Computed values

We ran PBEsol+D3(BJ) on Mg$_{2}$HgZnS$_{4}$ [#156] and found that its hole eff. mass (directional harmonic avg.) is 0.435 m₀.

When LaGaSe2 [Pmn21] is calculated with HISS, the cell volume per atom is 24.9 Å3/atom.

We ran r2SCAN+rVV10 on NaScAg$_{2}$Cl$_{6}$ [#146] and found that its calculated band gap is 3.08 eV.

We ran PET-OMat-S+D3(BJ) (machine-learned potential) on F (fluorine) [#87] (at 2 GPa) and found that its lowest optical phonon frequency at Γ (imaginary shown as negative) is -51.59 cm⁻¹.

We ran DFT-PBEsol on rhombohedral HgSc₄As₄Se [R3m, No. 160] and found that its E$_{f}$ is -0.72 eV per atom.

We ran DFT-PBEsol on MgBi$_{4}$O$_{8}$ [#2] (remark: without LO-TO splitting) and found that its maximum zone-center phonon frequency (no LO-TO splitting) is 526 cm⁻¹.

When NaAlVO4 [I-4] is calculated with DFT-HSE06, the calculated band gap is 2.56 eV.

We ran DFT-PBEsol on GaB2P3 [P3m1] (at 16 GPa) and found that its cell volume per atom is 12.6 Å3/atom.